At the r2SCAN meta-GGA level, stannite SnCdAg2S4 (using the Ag2ZnSnS4 cell parameters) shows an average distance from each atom to its closest neighbor of 2.428 Å and an average nearest-neighbor distance at the 4-coordinate Cd site of 2.495 Å.